DFT results

r2SCAN meta-GGA gives the In_Ag–Mn_Ag defect pair in cubic Ag (elemental silver) [Fm3̄m] (5.05 Å pair in a 108-site cell, parent sites 5.03 Å apart, 2 host atoms common to both first shells) a shortest Mn-Ag distance of 2.87 Å and a displacement of Mn off the lattice site of 0.03 Å.